monoclinic hafnium dioxide (space group P2<sub>1</sub>/c), O vacancy, charge -1, spin 1/2, on the O site with 4 Hf at a mean 2.20 Å, about C1 symmetry, nucleus: Hf with 7 O at 2.04 to 2.26 Å, 5.75 Å from the atom with the most spin | DD-PBE0 on HSE06 geometries (remark: hardly checked against measurements for such a metal; the orbital term is left out, and may be large; the isotropic part lacks core polarization) | Hf-177 isotropic HFCC 20.0 MHz | dipolar ¹⁷⁷Hf hyperfine coupling constant T (A∥ = a<sub>iso</sub> + 2T) -0.51 MHz
hafnium zirconate (space group Pc), Zr vacancy, polar orthorhombic phase, Hf and Zr in alternate (001) planes, charge -3, spin 1/2, about C1 symmetry, nucleus: Hf with 7 O at 2.01 to 2.28 Å, 2.12 Å from the atom with the most spin | DD-PBE0 on HSE06 geometries (remark: this charge is never the stable one; the isotropic part lacks core polarization) | Hf-177 isotropic HFCC -22.0 MHz | dipolar ¹⁷⁷Hf hyperfine coupling constant T (A∥ = a<sub>iso</sub> + 2T) -0.68 MHz
hafnon (hafnium orthosilicate), P on the Si site, charge 0, spin 1/2, about C2 symmetry, nucleus: Hf with 8 O at 2.11 to 2.30 Å, 3.01 Å from the atom with the most spin, mean of 2 alike | DD-PBE0 on HSE06 geometries (remark: this charge is never the stable one; the isotropic part lacks core polarization) | Hf-177 isotropic HFCC -3.48 MHz | dipolar ¹⁷⁷Hf hyperfine coupling constant T (A∥ = a<sub>iso</sub> + 2T) 0.45 MHz